Computed values

| Formula | Case | Theory | Remark | Core-level Zr 3d5/2 binding energy (from the vacuum level of the adsorbate-free surface, calibrated to one measured line) [eV] |
|---|---|---|---|---|
| Ge(100)-(2×1) with every dimer capped by one OH and one H, the OH groups aligned on one side of the row | Zr atom (in C9H17N2Zr; bonded to 2 N and 5 C, and to O of the surface) of the adsorbed product of the step O-H* + ZrCp(NMe2)3 → O-Zr(C5H5)(NMe2)2* + HNMe2, adsorbed at an areal density of 0.78/nm² | HSE06 ΔSCF on r²SCAN+rVV10 geometries | its lab check passed, but had no case like this; its calibration, in a metal, may not carry over; the product may have lower forms; less sure for a transition metal in a compound | 185.13 |
| clean (-111) face of ZrO2 in the monoclinic phase | surface Zr atom (bonded to 5 O, and to F of the adsorbate; 0.7 Å below the adsorbate-free surface's top heavy atom) beside the adsorbed product of the step WF5* → WF4* + F* (earlier: WF6 dissociates at its bond to F), adsorbed at an areal density of 0.75/nm² | r²SCAN ΔSCF on r²SCAN+rVV10 geometries | its lab check passed, but had no case like this; its calibration, in a metal, may not carry over; the product may have lower forms; less sure for a transition metal in a compound | 186.73 |
| hydroxylated anatase TiO2(001), with 4.7 terminal OH per nm² | Zr atom (in C6H18N3Zr; bonded to 3 N, and to 3 O of the surface) of the adsorbed product of the step O-H* + Zr(NMe2)4 → O-Zr(NMe2)3* + HNMe2, coverage 0.78 per nm² | r²SCAN ΔSCF on r²SCAN+rVV10 geometries | its lab check passed, but had no case like this; the real surface's full reconstruction is left out; its calibration, in a metal, may not carry over; the product may have lower forms; less sure for a transition metal in a compound | 186.63 |
| F-covered Si(100)-p(2×1) with all dimers doubly occupied (one F per dimer Si) | Zr atom (in C9H17N2Zr; bonded to 2 N and 5 C, and to 2 F of the surface) of reacted ZrCp(NMe2)3 (split into C9H17FN2Zr (with F from the slab, on F) and C2H6N (on Si)), adsorbed at an areal density of 0.85/nm² | r²SCAN ΔSCF on r²SCAN+rVV10 geometries | its lab check passed, but had no case like this; its calibration, in a metal, may not carry over; other products may be lower; less sure for a transition metal in a compound | 186.44 |